Simulation summary

## Tl2SrPbI6 (space group C2/m)
r2SCAN meta-GGA results
energy of mixing from TlPbI3 and TlSrI3 in the Cmcm structure: 1.224 meV/atom